Simulation summary

| compound | symmetry | case | method | shear modulus [GPa] | E [GPa] |
|---|---|---|---|---|---|
| ytterbium nickel carbide YbNiC$_2$ | Cc, monoclinic | non-spin-polarized | r2SCAN | 81 | 205 |
| intermetallic Lu$_3$RhPt$_2$Sn$_3$ | P$\bar{6}$2m, hexagonal | - | r2SCAN | 55 | 145 |
| rubidium copper bromide RbCu$_2$Br$_3$ | Cmcm, orthorhombic | - | r2SCAN | 8 | 20 |
| MgZn2-type ThMn$_2$ | - | - | r2SCAN | 49 | 116 |